Within rev-vdW-DF2, the reaction MoH2Cp2* → MoH2(cyclo[CCHCHCHCH])(Cp)* + H* on Mo(321) (remark: it probably has a faster way to split) is found to have a C–H distance in the transition state, breaking bond of 1.58 Å, an absolute value of the transition-state imaginary frequency, frozen slab of 1028 1/cm, a net adsorbate charge at the transition state from Bader analysis of -2.28 e and a change in forward activation energy on including zero-point energy of -0.19 eV.
Within r2SCAN with HSE06 band edges, a substitutional F dopant in silicon (Si) is found to have a ZPL of the conduction-band-to-defect transition (initial charge state +1) of 0.66 eV, a relaxation energy E_rel (electron capture, initial charge +1) of 0.13 eV, a mean phonon energy Eph for capture of an electron by the +1 charge state of 46 meV, a lower-bound estimate of the Huang–Rhys parameter S for electron trapping in charge state +1 of 2.7, a classical electron capture barrier ΔEb (initial charge +1) of 0.56 eV and an emission linewidth at room temperature for electron capture by the +1 charge state of 0.21 eV.
the gas-phase reaction Mg(acac)2(PMe3) → Mg(acac)2 + PMe3 (acac: acetylacetonato) was studied in a collision-limit estimate on ωB97M(2)//PBE0-D3(BJ) (remark: not checked against measurements; at the collision or kT/h limit), where its log10 of an upper bound on the high-pressure rate constant in s⁻¹ at 200 °C equals 13.0.
Within LAK on r2SCAN geometries, an O atom (bonded to 3 In at 2.07 to 2.08 Å) in amorphous multicomponent oxide with In, Ga and Zn cations in a mole ratio of 10:1:1 (undefected host, quenched structure no. 2) (remark: such values missed their lab check; a learned potential made the glass) is found to have a ¹⁷O quadrupole coupling C_Q (eQV_zz/h) of 5.26 MHz.
Within DFT-r2SCAN, an In atom (bonded to 5 O; 2.52 Å from the defect) at an O vacancy holding one H (charge +1; as H on metal; the missing O was bonded to 1 In and 2 Zn; nearest metals Zn at 1.5 Å, Zn at 1.6 Å, In at 2.5 Å, Ga at 2.9 Å and Zn at 3.4 Å) in reduced-density amorphous InGaZnO4 (ρ = 5.53 g cm⁻³) (remark: not checked against measurements; a learned potential made the glass; without the cell's charged background, about 0.2 eV higher per unit of positive charge; with the core hole its sign may differ) is found to have an initial-state In 1s core-level binding energy shift relative to the In average in the defect-free film of 0.10 eV and an initial-state In 1s core-level binding energy shift relative to the same atom in the defect-free structure of 0.32 eV.
Within ωB97M(2) with measured sublimation enthalpies, the reaction Rh(C2H4)2(acac)(g) + 7 O2(g) → Rh(s) + 7 CO2(g) + 2 CO(g) + 15/2 H2(g) (acac: acetylacetonate) (remark: the same calculation in ωB97M-V missed its lab check) is found to have a ΔH_298K for the reaction of -27.48 eV.
An In atom (neighbours O at 2.07, 2.08, 2.11, 2.12 and 2.25 Å; nearest metal Zn at 3.04 Å) in amorphous multicomponent oxide with In, Ga and Zn cations in a mole ratio of 4:2:3 (undefected host, quenched structure no. 4) was studied in LAK ΔSCF on r2SCAN geometries (remark: not checked against measurements; a learned potential made the glass), where its indium 3d core-level binding energy minus its mean value in the film without defects equals -0.03 eV.
The reaction O-H* + HfCl4 → O-HfCl3* + HCl at a full inhibitor layer of iodoethane (bound by EtI → C2H5* + I*; 1.7 per nm²) on amorphous HfO2 with 6.7 OH/nm² (at a gas pressure of 10 Pa, in a 1.19 nm² simulation cell) was studied in transition-state theory on HSE06-D3(BJ)//r2SCAN+rVV10 (remark: not checked against measurements; one patch of a glass that a learned potential made; with estimated vibrations), where its log10 of the site-normalized net reaction rate in s⁻¹ at 150 °C, with competing channels neglected equals -2.1, its log10 of the site-normalized net reaction rate in s⁻¹ at 250 °C, with competing channels neglected equals 0.8 and its log10 of the site-normalized net reaction rate in s⁻¹ at 350 °C, with competing channels neglected equals 2.8.
Within DD-PBE0 on HSE06 geometries, interstitial Fe in beta-Si3N4 in P63/m (charge -2, spin 1, about Cs symmetry, nucleus: Si with 4 N at 1.80 to 1.82 Å and 1 Fe at 2.42 Å, 2.42 Å from the atom with the most spin) (remark: the isotropic part lacks core polarization) is found to have a ²⁹Si Fermi contact term of 51.7 MHz and a ²⁹Si anisotropic hyperfine parameter b (with A∥ = a + 2b) of 2.79 MHz.
Within rev-vdW-DF2, an ordered monolayer of the phosphonic acid C7H9O3P (R-PO(OH)2 → RPO3H* + H*, R = benzyl, H* on a surface anion) on bare wurtzite ZnO(10-10) (2.98 × 10¹⁴ molecules/cm², 1 per cell) (remark: this kind of calculation missed its lab check) is found to have a monolayer thickness (top atom of the uncoated surface to top atom of the molecules, excluding H) of 6.3 Å.
Al0.75Sc0.25N (wurtzite), In content 16.7% of cation sites (fully relaxed, single Al28Sc12In8N48 SQS, single domain) was studied in DFT-PBEsol (remark: the same calculation in r2SCAN+rVV10 missed its lab check), where its d33 piezoelectric coefficient equals 14.8 pm/V, its d31 piezoelectric coefficient equals -5.9 pm/V, its d15 piezoelectric coefficient equals -3.9 pm/V and its d33,f with in-plane substrate clamping, along c equals 8.63 pm/V.
the second intermediate in the aqueous cleavage of the Si-O bond of SiF3-OSiH3 (a cluster model of SiO2) by F⁻ with NH4⁺ (3 further explicit waters, etchant at 1 mol/L, its parts already together, associative path; at this point: adduct) was studied in B3LYP-D4/C-PCM, where its distance between the central Si and the leaving O equals 1.739 Å.
A surface Cu atom (bonded to 9 Cu, and to Cl of the adsorbate; level with the adsorbate-free surface's top heavy atom; one of 10 alike) beside reacted SnCl4 (split into Cl2Sn (on Cu) and 2 × Cl (on Cu)) on uncovered (111) face of copper (coverage 1.14 × 10¹⁴ cm⁻²) was studied in RPBE ΔSCF on r2SCAN+rVV10 geometries (remark: its lab check passed, but had no case like this; other products may be lower), where its Cu 2p3/2 BE (vs. EF, one-point calibration to experiment) equals 932.61 eV and its XPS chemical shift of Cu 2p3/2 from the substrate component equals -0.20 eV.
An O interstitial defect in Al7BN8 in Cm, no. 8 (alloy with ordered site occupancies) was studied in r2SCAN with HSE06 band edges (remark: a lower state may be missing; the host's gap may be too narrow; the guest may have taken a host atom's site), where its E(+2/+1) - E_VBM equals 0.73 eV, its E_CBM - E(+2/+1) equals 4.35 eV, its E(+1/0) - E_VBM equals 1.91 eV, its E_CBM - E(+1/0) equals 3.18 eV, its E(0/-2) - E_VBM equals 3.01 eV and its E_CBM - E(0/-2) equals 2.07 eV.
Within PBEsol on rescaled r2SCAN geometries (VASP), Ga on Ge's site at the coherent twin boundary on (111) in germanium (Ge) in Fd-3m, no. 227 (defect charge 0, associated carrier present (high-doping regime), vs. its site in the bulk) (remark: not checked against measurements) is found to have a segregation energy in a hexagonally stacked layer 1.2 Å from the fault centre of 0.004 eV, a segregation energy in a cubic-stacked layer 2.1 Å from the fault centre of 0.006 eV and a segregation energy in a cubic-stacked layer 4.5 Å from the fault centre of -0.003 eV.
the elementary step *NO → *N + *O on Ru(10-15) was studied in RPBE//rev-vdW-DF2 (remark: not checked against measurements), where its energy change of the surface reaction, each species adsorbed on its own equals -2.22 eV.
tantalum (Ta) in Im-3m, no. 229 (compression ∥ [111], all other σij = 0) was studied in DFT-r2SCAN, where its compressive load per unit instantaneous area at 0.8% axial shortening equals 1.54 GPa, its compressive load per unit instantaneous area at 2% axial shortening equals 3.86 GPa, its compressive load per unit instantaneous area at 4% axial shortening equals 7.30 GPa, its compressive load per unit instantaneous area at 6% axial shortening equals 10.1 GPa and its compressive load per unit instantaneous area at 8% axial shortening equals 15.4 GPa.
Within LAK with a full core hole on r2SCAN geometries, an O atom (neighbours In at 2.06 Å (which has 6 O), In at 2.11 Å (6 O), In at 2.17 Å (5 O)) in glassy In2O3 (pristine, quenched model 3, 1 eV broadening, energies calibrated against the measured ZnO peak) (remark: such values missed their lab check; a learned potential made the glass) is found to have a rising-edge energy at 0.25 Mb in the O K-edge absorption spectrum of 530.98 eV, an E_centroid (O K-edge XAS, 528–548 eV) of 538.36 eV, an O K-edge NEXAFS peak position (1st of 3) of 533.1 eV, an energy of the 2nd of 3 peaks in the O K-edge XANES of 537.6 eV and an oxygen K-edge NEXAFS peak position (3rd peak out of 3) of 540.2 eV.
a pair of neutral C and Pd atoms in vacuum (lowest-energy spin-unrestricted solution found) was studied in scalar-relativistic r2SCAN, where its number of excess majority-spin electrons at a distance of 1 Å equals 0.00, its number of excess majority-spin electrons at a distance of 1.1 Å equals 0.00, its number of excess majority-spin electrons at a distance of 1.2 Å equals 0.00, its number of excess majority-spin electrons at a distance of 1.3 Å equals 0.00, its number of excess majority-spin electrons at a distance of 1.4 Å equals 0.00 and its number of excess majority-spin electrons at a distance of 1.5 Å equals 0.00.
Within DFT-PBEsol, a bcc W bicrystal with interstitial B at its Σ3 (111)[1-10] symmetric tilt boundary (GB area per B atom 0.17 nm², pulled perpendicular to the GB at 0 K with Poisson contraction suppressed, GBs spaced 14 Å apart in a 30-site bicrystal of minimum transverse size 4.5 Å) (remark: not checked against measurements; too small to tell from the scatter between runs) is found to have a relative change in ideal tensile strength σ_max from the clean-boundary value of -6.2 %.
Within HSE06 on r2SCAN geometries, an O atom (bonded to 3 In and 1 Zn; 3.89 Å from the defect) at interstitial H (charge +1; as a hydroxyl; nearest metals Zn at 2.5 Å, Zn at 2.6 Å, In at 2.7 Å, In at 2.8 Å and Ga at 2.9 Å) in amorphous multicomponent oxide with In, Ga and Zn cations in a mole ratio of 1:1:2 (remark: such values missed their lab check; a learned potential made the glass; includes a lasting rearrangement of the glass) is found to have a ¹⁷O quadrupole coupling C_Q (eQV_zz/h) of -3.14 MHz.
Within r2SCAN+rVV10, a short-circuited metal-ferroelectric-metal capacitor of P4mm KNbO3(001) with MoO2-terminated SrMoO3(001) as the metal (17 cation planes thick, ending in KO, cubic perovskite SrMoO3 strained to fit the film, abrupt single-domain model, at the interface that the polarization points toward) (remark: not checked against measurements) is found to have a surface density of contacts between the film's O and the electrode's Mo of 6.3 per nm², a min. contact length (film O to electrode Mo) of 1.99 Å, a mean interfacial bond length between film O and electrode Mo of 1.99 Å, a surface density of contacts between the film's K and the electrode's O of 25.4 per nm², a min. contact length (film K to electrode O) of 2.84 Å and a mean interfacial bond length between film K and electrode O of 2.84 Å.
Within r2SCAN+rVV10, the reaction [C4H10O3P]* + Ru(chd)(CO)3 → [C4H10O3P]Ru(chd)(CO)2* + CO (Ru(chd)(CO)3 = tricarbonyl(1,3-cyclohexadiene)ruthenium) at a full inhibitor layer of butylphosphonic acid (bound by BuPO3H2 → PC4H10O3* + ½ H2; 5.6 per nm²), less one molecule per cell, on bare TiN(100) slab (A = 1.78 nm² per cell) (remark: not checked against measurements; from a constrained structure, not a true saddle) is found to have an energy of the transition state with respect to the separated reactants of 3.81 eV and an activation barrier relative to the adsorbed state of 4.40 eV.
The reaction [C2H3O2]* + WF6 → F* + [C2H3O2]WF5 at a full inhibitor layer of acetic acid (bound by AcOH + OH* → C2H3O2* + H2O; 3.4 per nm²) on amorphous SiO2 with 4.1 OH/nm² (A = 1.45 nm² per cell) was studied in ωB97M-V//r2SCAN+rVV10 (remark: not checked against measurements; one patch of a glass that a learned potential made; the slab has a lower form), where its reaction energy with the products still adsorbed, referenced to the separated reactants equals -1.01 eV and its ΔE, separated reactants → separated products equals 0.06 eV.